DFT results

Calculations on cyclo[CCHCHCHCHCH]* + O* → cyclo[CCCHCHCHCH]* + OH* on Ru(10-15) with optB88-vdW//rev-vdW-DF2 (remark: not checked against measurements) yield a reaction energy at infinite separation of the adsorbed species of 0.45 eV.
Calculations on the reaction CCHCHCHC* → CHCHCHC* + C* on Si-terminated hexagonal MoSi2(10-11) with optB88-vdW//rev-vdW-DF2 (remark: not checked against measurements) yield a reaction energy at infinite separation of the adsorbed species of 0.35 eV.
Calculations on CH$_3$C(N)NC(CH$_2$)CHO* + O* → CH$_3$C(N)NC(CH$_2$)CO* + OH* on Cu(111) with RPBE//rev-vdW-DF2 (remark: not checked against measurements) yield a reaction energy at infinite separation of the adsorbed species of -0.08 eV.
Calculations on RhCl(PF$_3$) dissociation into RhCl and PF$_3$ on the Si-terminated (011) surface of MnP-type RhSi (lattice axes b < a < c) with optB88-vdW//rev-vdW-DF2 (remark: this method puts whole depositions too far uphill) yield a reaction energy at infinite separation of the adsorbed species of 0.50 eV.
Calculations on the reaction SiBr* → Br* + Si* on Mo(110) with r²SCAN+rVV10//rev-vdW-DF2 (remark: not checked against measurements) yield a reaction energy at infinite separation of the adsorbed species of -1.09 eV.
Calculations on *WOBr₂ → *WBr₂ + *O over W(110) with optB88-vdW//rev-vdW-DF2 (remark: this method puts whole depositions too far uphill) yield a reaction energy at infinite separation of the adsorbed species of -0.91 eV.
With r²SCAN+rVV10, we obtain for the reaction OH* + OctSH → C8H17S* + H2O (OctSH = 1-octanethiol) on amorphous SiO$_2$ with 4.1 OH/nm² (2.90 nm² surface unit cell) (remark: not checked against measurements; one patch of a glass that a learned potential made; the slab has a lower form) a final-state energy with products adsorbed, relative to reactants at infinite separation of -0.62 eV, a ΔE, separated reactants → separated products of -0.05 eV and an energy required to desorb the gaseous product of 0.56 eV.
Calculations on the etch step CHF3(g) → CHF (on 1 N) + 2 F (each on 1 Si), with the surface's Si-N parted (CHF3 breaking its C-F bond) on unpassivated β-Si$_3$N$_4$ (0001) surface (1.50 nm² supercell) with rev-vdW-DF2//r²SCAN+rVV10 (remark: not checked against measurements; the surface is metastable, as it has a lower form) yield an energy of the product state with respect to the non-interacting reactants of -5.39 eV.
Calculations on the surface dissociation step H$_2$(ad) → 2 H(ad) on rhodium(111) with a pre-existing hydrogen coverage of 7.9 atoms per nm² (1.01 nm² surface supercell) with RPBE//rev-vdW-DF2 (remark: not checked against measurements) yield a reaction energy at infinite separation of the adsorbed species of -0.51 eV.
With rev-vdW-DF2, we obtain for CH$_3$C(C)NC* → CH$_3$CC* + CN* on Ni(111) (remark: not checked against measurements) a reaction energy at infinite separation of the adsorbed species of 0.08 eV.
Calculations on the reaction Ni(EtCp)2* + H* → Ni(EtCp)* + EtCpH* on Ni/Si-terminated NiSi(111) (EtCpH: 1-ethylcyclopentadiene) with rev-vdW-DF2 (remark: this method puts whole depositions too far uphill) yield a reaction energy at infinite separation of the adsorbed species of -2.36 eV.
With ωB97M-V//r²SCAN+rVV10, we obtain for the reaction O-H* + MoF6 → O-MoF5* + HF (first ligand exchange) on hydroxylated monoclinic HfO2(-111), with 2.3 terminal OH and 2.3 bridging OH per nm² (1.31 nm² cell) (remark: not checked against measurements) a reaction energy ΔE, separated reactants → separated products, at the most favorable site found of -2.43 eV.